Simulation summary

compound	symmetry	method	remark	magnetic moment [μ_B/atom]	measured
orthorhombic Fe₂O₃ (iron(III) oxide)	Cmce, #64	r²SCAN+U	-	0.00	Fe2O3 (γ, Fd-3m): saturation moment per atom = 0.46 μB (extrapolated to 0 K)
orthorhombic Ca₂Rh₃Si₅	Ibam, #72	r²SCAN	-	0.00	-
ReCoOsB2	Imm2	r²SCAN	-	0.00	-
hexagonal Ca₅Ir₉B₂Sb₂	P6̄m2, #187	GGA-PBE	-	0.00	-
PdRhSe2I2	C2/m	rev-vdW-DF2	-	0.00	-
orthorhombic FePdPt₂O₆	Cmmm, #65	r²SCAN+U	-	0.00	-
monoclinic Ca₂RuOs₂B₅	C2, #5	r²SCAN	-	0.00	-
orthorhombic MnFe₂O₄ (manganese ferrite)	Cmcm, #63	r²SCAN+U	-	0.00	MnFe2O4 (spinel, Fd-3m): saturation moment per atom = 0.643 μB (0 K)
MgTiN2	R-3m	HSE06	-	0.00	-
CsNaHfF6	P4/nmm	r²SCAN	-	0.00	-
K4Ti2Ta2O11	R-3m	r²SCAN+U	-	0.00	-
KAg2VS4	I-42m	r²SCAN	-	0.00	-
orthorhombic BeB₂ (beryllium diboride)	Cmcm, #63	r²SCAN+rVV10	-	0.00	-
MnNbSbO6	Cmmm	r²SCAN+U	-	0.00	-
monoclinic Cd₂P₂O₇ (cadmium pyrophosphate)	C2/m, #12	r²SCAN+U	-	0.00	-
cubic HfFeRu₂	Fm3̄m, #225	r²SCAN	-	1.07	-
trigonal Sr₃P₂ (strontium phosphide)	P3̄m1, #164	r²SCANh	-	0.00	-
trigonal GdInI	P3̄m1, #164	r²SCAN+rVV10	-	0.00	-
tetragonal La₂MgMnNi₈	P4̄m2, #115	r²SCAN	-	0.54	-
cubic HfFeSb	F4̄3m, #216	r²SCAN	-	0.33	-
VCrP	P-62m	r²SCAN	-	0.09	-
hexagonal Lu₅Sn₃	P6₃/mcm, #193	r²SCAN	-	0.00	-
orthorhombic TaNiAl	Cmcm, #63	r²SCAN+rVV10	the magnetic order is undecided	0.00	-
cubic Sr₃BiN	Pm3̄m, #221	r²SCAN	-	0.00	-